compound & space group & system & functional & ZPL (e⁻ capture at q = +1) [eV] & Franck–Condon shift for electron capture at charge +1 [eV] & average phonon energy for electron capture in charge state +1 [meV] & lower bound on the Huang–Rhys factor S for electron capture in charge state +1 & classical electron capture barrier for charge state +1 [eV] & vertical emission energy for radiative electron capture by the +1 state [eV] \\
\hline
Mg6SeS5 & C2/m & Eu on Mg's site, site 8j at 0.24 0.33 0.75 & r2SCAN with HSE06 band edges & 2.11 & 0.36 & 41 & 8.9 & 2.10 & 1.75 \\